Q: What does optPBE-vdW give for P incorporated on the O sublattice (P_O) in Sc3InO in R-3m, rhombohedral (substitution level 1/7)?
A: The N(E) within ~0.4 eV of EF is 0.712 states/eV per atom.